Calculated properties

Formula  Case  Theory  Remark  Result
amorphous indium gallium zinc oxide with an atomic ratio of In:Ga:Zn = 2:1:1  O atom (bonded to 3 In and 1 Ga; 3.07 Å from the defect) at an O vacancy (charge 0; the missing O was bonded to 2 Ga and 1 Zn; nearest metals Zn at 1.5 Å, Ga at 1.6 Å, Ga at 2.3 Å, Ga at 2.5 Å and Ga at 3.4 Å)  HSE06 on r²SCAN geometries  such values missed their lab check; a learned potential made the glass  quadrupole coupling C_Q of ¹⁷O 2.07 MHz
loss of I⁻ from gaseous FeI(CO)2⁻ to give Fe(CO)2  -  ωB97M-V//ωB97X-D3(BJ)  not checked against measurements; unsure, as CCSD(T) disagrees; spin-contaminated  dissociation energy at 0 K 2.04 eV